Calculated properties

HISS predicts that a sheet of vanadyl trifluoride in P2_1/c (1L nanosheet) has a calculated E_gap of 6.44 eV.
DFT (PBEsol) gives a ZnRh2B(110) slab in Cmcm (5.6 Å thick) a specific surface energy of 2.34 J/m².
DFT (r2SCAN) predicts that MgCd2Se3 in Cc has a heat of formation of -0.99 eV/atom.
DFT (PBEsol) predicts that a platinum digermanide(111) slab in Fm-3m (10.4 Å thick) has a DOS near E_F (about ±0.2 eV) of 0.401 states/eV per atom.
hybrid DFT (HSE06) gives a NiCo2Ir(11-20) slab in P-6m2 (6.5 Å thick) a total magnetic moment per atom of 1.47 μB/atom.
hybrid DFT (HSE06) predicts that a Ni3PtSi4(010) slab in P2_1/m (8.5 Å thick) (remark: doubtful: it includes the strain energy of another functional's geometry) has a specific surface energy of 1.83 J/m².
r2SCAN+rVV10 predicts that a Sn2PbK2Se4(010) slab in C2/m (8.3 Å thick) has a VBM depth below vacuum of 4.08 eV.
hybrid DFT (HSE06) gives the neutral H interstitial in AcLi2NaP2 in P-3m1 (pure-element reservoirs, 54-atom supercell) (remark: doubtful: it includes the strain energy of another functional's geometry) a defect formation enthalpy ΔH_f of 1.23 eV.
hybrid DFT (HSE06) gives a PdGdKO3(100) slab in C2/m (12.5 Å thick) an electron affinity of 1.78 eV.
GAM gives a Ti-for-Hf substitution in MoZr2HfN4 in P3m1 (sublattice concentration 1/4) a DOS near E_F (about ±0.4 eV) of 0.536 states/eV per atom.
hybrid DFT (HSE06) predicts that a RhPtLaGe2(100) slab in P4/nmm (6.4 Å thick) has a DOS near E_F (about ±0.2 eV) of 0.573 states/eV per atom.
hybrid DFT (HSE06) gives a Zn2OS(110) slab in I-42d (3.5 Å thick) an electron affinity of 3.11 eV.
vdW-DF-C09 gives a neutral missing La atom in IrLa6O12 in R-3 (pure-element reservoirs, 38-atom supercell) (remark: doubtful: it includes the strain energy of another functional's geometry) a defect formation enthalpy ΔH_f of 12.33 eV.
DFT (PBEsol) predicts that Mg3HgCdSe5 in Cm has a strong-absorption onset (α = 10 μm⁻¹) of 2.542 eV, a spectral reflectance at 589 nm of 22.28 %, an index of refraction at 589 nm of 2.764, an index of refraction at 193 nm of 2.126 and an extinction coefficient at 193 nm of 1.672.
OFR2 gives Pd substituting for Fe in L12 Ni3Fe in Pm-3m (1 in 8) a DOS near E_F (about ±0.4 eV) of 0.833 states/eV per atom, a spin polarisation of the electronic states near the Fermi level of -58.60 %, a total spin magnetic moment of the cell of 36.44 μ_B and a largest on-site spin moment of 2.981 μ_B.
rMS-RPBEl predicts that a GaInYLa(110) slab in F-43m (5.3 Å thick) (remark: doubtful: it includes the strain energy of another functional's geometry) has a specific surface energy of 0.83 J/m².
DFT (r2SCAN) predicts that a SnCuScSe2Te(110) slab in Cmcm (11.3 Å thick) has a specific surface energy of 0.34 J/m².
hybrid DFT (HSE06) predicts that Ge3Si in Pmm2 has a lattice parameter a of 3.959 angstrom, a unit cell dimension b of 6.527 angstrom, a lattice parameter c of 6.852 angstrom, a density of 4.614 g/cm3, a nearest-neighbor distance averaged over all atoms of 2.408 angstrom and a shortest distance between non-H atoms of 2.376 angstrom.
WC predicts that an Al2CuRu3(11-20) slab in P-3m1 (6.3 Å thick) has a workfunction of 4.70 eV.
WC gives RhCs4O4 in I4/m (remark: not the ground state) a hole effective mass (harmonic mean over directions) of 3.772 m0 and a largest on-site spin moment of 1.522 μ_B.
TASK gives Ba2Sr2P2O in I4/mmm a calculated E_gap of 1.70 eV.
DFT (PBEsol) predicts that ordered Cr3Sn0.5Si0.5 in Pm-3 has a DOS near E_F (about ±0.4 eV) of 0.799 states/eV per atom and an excess enthalpy over a mechanical mixture of Pm-3n Cr3Si and Pm-3n Cr3Sn of 29.19 meV/atom.
r2SCAN+SOC predicts that a neutral Pd-on-Bi antisite in BiPd6Ta in P4/mmm (pure-element reservoirs, 32-atom supercell) (remark: doubtful: it includes the strain energy of another functional's geometry) has a defect formation enthalpy ΔH_f of -0.44 eV.
r2SCAN+rVV10 gives the (110) surface of Sc2CrF8 in C2/m (15.3 Å film) an electron affinity of 4.30 eV.
hybrid DFT (HSE06) gives a neutral missing Br atom in KHBr2 in P6_3/mmc (32 atoms/cell) an average outward displacement of the defect's nearest neighbors of -0.901 angstrom and a largest displacement of a host atom of 0.901 angstrom.
hybrid DFT (HSE06) predicts that CsAgBiCl6 in C2 (remark: doubtful: the average over energy may be far from the value at the Fermi level itself, and can even change the other way) has a DOS near E_F (about ±0.2 eV) of 0.590 states/eV per atom.
optB86b-vdW predicts that a manganese metal(010) slab in Cmcm (13.7 Å thick) has a DOS near E_F (about ±0.2 eV) of 1.421 states/eV per atom.
DFT (PBEsol) gives an Au-for-Sn substitution (next to 3 S and 3 Se) in Sn3Pb3S4Se2 in P-1 (sublattice concentration 1/9) an energy of substitution of 1.39 eV.
HISS predicts that Sn substituting for Ni in InNiO3 in R3c (1 in 8) (remark: doubtful) has a total spin magnetic moment of the cell of 8 μ_B.
hybrid DFT (HSE06) gives a neutral native Ba interstitial in SrBaGeO4 in P2_1/m (28 atoms/cell) a calculated largest energy gap near the Fermi level of 3.801 eV and a calculated highest occupied to lowest unoccupied eigenvalue gap of 3.801 eV.
hybrid DFT (HSE06) predicts that a (001) film of VSiO3 (about 10 Å thick (on the ordered crystal's own axes), with Se for the outermost O) has a largest on-site spin moment of 2.381 μ_B.
DFT-LDA predicts that MgZn2-type Tc2Sc has a DOS near E_F (about ±0.4 eV) of 0.927 states/eV per atom.